formula  symmetry  method  remark  total magnetic moment per atom [Bohr magnetons per atom]
Na$_2$LiPb  P6$_3$/mmc  r2SCAN  -  0.0
LiAgCl$_2$  P6$_3$mc  r2SCAN+rVV10  -  0.0
KAs  P2$_1$2$_1$2$_1$  r2SCAN  -  0.0
K4MgCr2F11  C2/c  HSE06  -  0.0
PbGe$_{10}$Te$_6$  R$\bar{3}$m  r2SCAN+rVV10  -  0.0
Na$_3$Gd$_3$Hg$_2$O$_8$  C2/m  r2SCAN  -  0.0
Ca(OH)2  C2/c  r2SCAN+rVV10  -  0.0
LiGaSnF$_6$  Pc  PBEsol  -  0.0
GdWO$_4$Br  C2/m  r2SCAN+rVV10  the magnetic order is undecided  0.0
Hf$_{10}$B$_3$Te$_6$  R$\bar{3}$m  r2SCAN+rVV10  -  0.0
RbCuCl$_4$  C2/c  r2SCAN  -  0.0
Na5CoO2(CO3)  Pmm2  r2SCAN  -  0.0
BaMoO$_2$  P4/mmm  r2SCAN+U  -  0.0
MgIn2Po4  I-4  r2SCAN+rVV10  -  0.0
NbBS  P$\bar{3}$m1  r2SCAN+rVV10  -  0.0
CsCl-type LaIn  -  r2SCAN  -  0.0
LiMn$_2$O$_4$  Imma  r2SCAN+U  -  0.0
Rh$_4$Pt$_4$Sb  I4/mmm  r2SCAN  -  0.0
Ga3IrSe3  Cm  r2SCAN+rVV10  -  0.0
K$_2$MnCl$_4$  I4/mmm  r2SCAN+U+rVV10  -  0.0
EuMg$_2$NbN$_4$  Fmm2  r2SCAN  -  0.8
Li$_2$TiGe$_2$O$_7$  C2/c  r2SCAN  -  0.0
Ni$_2$H  P4/nmm  r2SCAN  -  0.3
Ca$_7$Y$_2$O$_{10}$  P$\bar{1}$  r2SCAN  -  0.0